DFT results

| Formula | Space group | System | Theory | Result |
|---|---|---|---|---|
| tetragonal dititanium nitride (Ti2N) | I4_1/amd | (0 0 1) surface plane, thickness t = 8.7 Å | RPBE | work function 3.38 eV |
| zircon-type BNbO4(1 1 0) slab | - | thickness t = 4.4 Å | DFT (PBEsol) | surface energy 1.48 J/m² |
| tetragonal Mg6CdZnO8 | P4/mmm | As on the O site (As_{O}) (next to 6 Mg), 1 out of 16 | PBE+D3(BJ) | net spin moment of the cell 0.971 μB; largest spin moment on one atom 0.457 μB |
| HfSnO4 | Cmmm | (010) surface, 6.9 Å film | DFT (PBE) | ionization potential 7.52 eV |
| alpha-titanium trichloride | - | two-dimensional (2D) nanosheet, N = 3 layers | DFT-LDA | density of states within about 0.2 eV of the Fermi level 0.688 states/eV per atom; spin polarisation near the Fermi level 96.27 %; largest spin moment on one atom 0.841 μB |
| Al6SbAs4P | Cm | - | GFN1-xTB (tight binding) | shear modulus (Hill average) 27.76 GPa; Young's modulus (Hill average) 73.43 GPa; highest zone-centre vibration of the computed cell 409.3 cm⁻¹; Poisson's ratio (Hill average) 0.323; Vickers hardness (empirical estimate) 4.192 GPa; longitudinal speed of sound in a polycrystal 5.247 km/s |
| potassium chloride (KCl) | - | (110)-oriented film, ≈9 Å thick, K → Cs substitution at the outermost K sites | DFT (PBE) | mean distance to the nearest neighbour 3.167 Å; height between the outermost atoms 7.359 Å; distance from a replaced site to the nearest atom of the rest of the film 3.192 Å |
| Zr2AlC MAX phase | P63/mmc | neutral Al vacancy, 32-atom cell | r2SCAN meta-GGA | mean outward shift of the defect site's first shell of neighbours -0.003 Å; largest shift of a host atom 0.188 Å |